Calculated properties

formula; symmetry; case; method; remark; lowest optical phonon frequency at Γ (imaginary shown as negative) [cm^-1]
Au6 Mg1 Ta1; P4/mmm; -; HISS; -; 44.37
Cu2SnAs2; I-42d; -; PET-OMAD-S (machine-learned potential); -; -86.43
Al1 As7 Ga1 In5; R3m; -; PET-MAD-S 1.6 (machine-learned potential); -; 28.09
Al3 Cu8; C2/m; -; SevenNet-0 (machine-learned potential); -; 65.71
Hg1 S4 Zn3; P3m1; -; r2SCAN meta-GGA; -; 28.29
Ac2 K1 Os1 Se6; Fm-3m; -; SevenNet-0 (machine-learned potential); -; -97.59
Hf2SnGeO8; Cmmm; -; MACE-MPA-0 (machine-learned potential); -; 86.42
Ce1 Pb1 Zn1; P6_3/mmc; -; SevenNet-l3i5 (machine-learned potential); -; -77.39
Hg1 O9 Sb2 Sr3; P-3m1; -; PET-OMat-S (machine-learned potential); -; -177.8
Ag2Ni5; I4/mmm; -; DFT (PBEsol); -; 72.17
Mo1 N4 Ru1 Ti2; P-6m2; -; DFT (PBEsol); -; -35.72
AuCu3-type uranium trialuminide; -; ε_[001] = +2.25%, uniaxial; DFT-LDA; not the ground state; 176.6